{"compound": "ordered In0.5Ga0.5AlO3", "space_group": "R3", "method": "HSE06@PBE", "calculated maximum gap around the Fermi energy [eV]": 4.658, "calculated E_gap (HOMO-LUMO) [eV]": 4.658}